Simulation summary

Compound & Space group & Theory & Result \\
\hline
Th2FeOs3 & P63/mmc & r2SCAN & largest atomic moment 2.94 μB; magnetisation 0.00 T; size of the spin polarisation at Fermi level 0.0 %; lead of parallel spins over the best other order -18.9 meV per magnetic atom \\
Cs2Ag2F9 & I4/m, No. 87 & r2SCAN & largest atomic moment 0.41 μB; magnetisation 0.04 T; lead of parallel spins over the best other order 0.0 meV per magnetic atom \\
Mn2Ir4ZnGa & P4/mmm, No. 123 & r2SCAN & largest atomic moment 3.72 μB; magnetisation 0.00 T; size of the spin polarisation at Fermi level 0.0 %; lead of parallel spins over the best other order -98 meV per magnetic atom \\
Cs2Mn4F13 & P1, No. 1 & PBE & largest atomic moment 3.70 μB; magnetisation 0.60 T; lead of parallel spins over the best other order 2 meV per magnetic atom \\
LiBaFeTe3 & Cmcm, No. 63 & r2SCAN & largest atomic moment 3.47 μB; magnetisation 0.00 T; lead of parallel spins over the best other order -208 meV per magnetic atom \\
LiAl3Cr2O8 & Imm2, No. 44 & r²SCAN+U & largest atomic moment 2.37 μB; magnetisation 0.00 T; lead of parallel spins over the best other order -33 meV per magnetic atom \\
CrV(BO3)2 & R-3 & HSE06 & largest atomic moment 2.51 μB; magnetisation 0.66 T; lead of parallel spins over the best other order 4 meV per magnetic atom \\
MgMn6Ga4Sn2 & P6/mmm, No. 191 & r2SCAN & largest atomic moment 3.47 μB; magnetisation 0.00 T; size of the spin polarisation at Fermi level 0.0 %; lead of parallel spins over the best other order -83 meV per magnetic atom \\